Simulation summary

When osmium incorporated on the aluminum sublattice (Os_Al) in AlN (charge -1, spin 1, about C3v symmetry, nucleus: N with 3 Al at 1.82 to 1.85 Å and 1 Os at 2.12 Å, 2.12 Å from the atom with the most spin, mean of 3 alike) is calculated with r²SCAN on HSE06 geometries, the ¹⁴N NQCC is 1.36 MHz and the Voronoi spin population of the atom is 0.124 electrons.
We ran PBEsol on HSE06 geometries on cobalt incorporated on the boron sublattice (Co_B) in BN [F-43m, no. 216] (charge 0, spin 1, about Cs symmetry, nucleus: N with 3 B at 1.51 to 1.55 Å and 1 Co at 1.77 Å, 1.77 Å from the atom with the most spin) (remark: the sign means little, as η is near 1) and found that its ¹⁴N NQCC is -0.56 MHz.
We ran r²SCAN on HSE06 geometries on a pair made of carbon incorporated on the nitrogen sublattice and magnesium incorporated on the silicon sublattice (C_N–Mg_Si) in β-Si3N4 [P6_3/m, no. 176] (charge 0, spin 1/2, on the N site with 3 Si at a mean 1.73 Å, about C1 symmetry, nucleus: N with 3 Si at 1.71 to 1.72 Å, 2.56 Å from the atom with the most spin) and found that its ¹⁴N NQCC is -1.80 MHz and its Voronoi spin population of the atom is 0.046 electrons.
When a pair made of fluorine incorporated on the nitrogen sublattice and phosphorus incorporated on the nitrogen sublattice (F_N–P_N) in GaN (charge +1, spin 1/2, about C1 symmetry, nucleus: N with 4 Ga at 1.92 to 1.96 Å, 3.43 Å from the atom with the most spin, mean of 2 alike) is calculated with r²SCAN on HSE06 geometries (remark: this charge is never the stable one; the sign means little, as η is near 1), the ¹⁴N NQCC is 0.33 MHz.